{"compound": "the first transition state in the aqueous cleavage of the Si-O bond of SiF3-OAs(OH)2 (a cluster model of arsenic-doped oxide) by acid hydrolysis with H3O⁺", "system": "3 further explicit waters, etchant at 1 mol/L, associative path; at this point: Si-O forms", "method": "ωB97M-V/SMD//B3LYP-D4", "WBI of the Si–O bond to the leaving group": 0.78, "IAO net charge q(Si) of the central atom [e]": 2.06, "IAO charge on the leaving O [e]": -0.96, "Wiberg bond order of the Si–O bond being formed": 0.22}
{"compound": "third transition state in the aqueous cleavage of the Si-O bond of SiF3-OSi(NH2)3 (a cluster model of silicon oxynitride) by water", "system": "3 further explicit waters, in pure water, associative path; at this point: H transfer", "method": "ωB97M-V/SMD//B3LYP-D4", "WBI of the Si–O bond to the leaving group": 0.48, "IAO net charge q(Si) of the central atom [e]": 2.01, "IAO charge on the leaving O [e]": -0.93}